r2SCAN+rVV10 run on PtLa4Br5 in P-1 finished: electron density of states mass = 1.9 m_e, effective density of conduction states at 300 K = 6.4e+19 per cm³, distance to the next conduction band of its spin = 0.00 eV, hole mass = 0.58 m_e, hole density of states mass = 2.7 m_e, effective density of valence states at 300 K = 1.1e+20 per cm³
DFT-r2SCAN run on barium tetragermanate-type BaSi4O9 in P321 finished: electron density of states mass = 0.70 m_e, effective density of conduction states at 300 K = 1.5e+19 per cm³, distance to the next conduction band = 0.31 eV, hole mass = 2.6 m_e, hole density of states mass = 3.6 m_e, effective density of valence states at 300 K = 1.7e+20 per cm³